WC predicts that Cu₂AgCl₄ (P-42m) (at 4 GPa) (remark: doubtful: the average over energy may be far from the value at the Fermi level itself, and can even change the other way) has a density of states within about 0.2 eV of the Fermi level of 0.982 states/eV per atom.

DFT (PBEsol) gives MoAs (P6₃/mmc) a bulk modulus of 201 GPa.